[r2SCAN+DMFT at 600 K with no U on the anions and a fixed double counting] orthorhombic V₂NiO₅ (space group Cmcm), double counting: fixed, bands: r2scan, kelvin: 600, wavelength: 633: reflectance at 633 nm by DMFT = 16 %, absorption coefficient at 633 nm by DMFT = 6.0 per μm, photon energy at which an insulator's absorption reaches 5 per μm by DMFT = 0.4 eV, solar absorptance of an insulator's 200 nm film by DMFT = 59 %
[r²SCAN] NiPtP4 (space group P21/c): density = 7.15 g/cm³, energy above competing phases = 24 meV/atom, cohesive energy = 4.56 eV/atom